We ran r2SCAN+rVV10 on Ru_6 adsorbed on Cl-covered α-cristobalite SiO₂(101) (4.9 Cl/nm²) (lowest form found, unreacted with the surface) (remark: this method missed its lab check; may include a change of the surface itself; rests on an intact structure that is metastable against reacting with the surface; the program warned about an electronic state) and found that its −E_form per atom of the adsorbed cluster, relative to isolated adatoms (positive = stable) is 2.66 eV, its detachment energy of one atom to an isolated adatom is 4.34 eV, its energy per atom above the bulk-metal reference is 3.10 eV, its Eb/n relative to isolated gas-phase atoms (positive = bound) is 3.57 eV, its dissociation energy into adsorbed 4-atom and 2-atom clusters is 5.83 eV and its dissociation energy into adsorbed 3-atom and 3-atom clusters is 6.14 eV.
We ran DFT-PBEsol on a 3-atom Sb cluster on TiN(111) terminated by a complete F layer at the positions of the next N layer (lowest form found, unreacted with the surface) (remark: the same calculation in r2SCAN+rVV10 missed its lab check; rests on an intact structure that is metastable against reacting with the surface; an idealized termination) and found that its −E_form per atom of the adsorbed cluster, relative to isolated adatoms (positive = stable) is 2.04 eV and its detachment energy of one atom to an isolated adatom is 2.62 eV.
We ran DFT-PBEsol on a 4-atom Ru cluster on θ-TaN(0001), with a full layer of NH in the places of the next N (lowest form found, unreacted with the surface) (remark: the same calculation in r2SCAN+rVV10 missed its lab check; the intact adatom is only metastable; rests on an intact structure that is metastable against reacting with the surface; an idealized termination) and found that its −E_form per atom of the adsorbed cluster, relative to isolated adatoms (positive = stable) is 0.88 eV and its detachment energy of one atom to an isolated adatom is 1.19 eV.
We ran rev-vdW-DF2 on Cu_2 on clean Ge(100)-p(2×2) with buckled dimers (lowest form found, unreacted with the surface) (remark: the same calculation in r2SCAN+rVV10 missed its lab check; an atom lies within the surface; the lowest form lies wholly beneath the top layer) and found that its −E_form per atom of the adsorbed cluster, relative to isolated adatoms (positive = stable) is -0.10 eV and its detachment energy of one atom to an isolated adatom is -0.20 eV.